Simulation summary

We ran DD-RSH-CAM on K$_{4}$In$_{4}$As$_{3}$P [P1, no. 1] and found that its calculated band gap is 0.99 eV.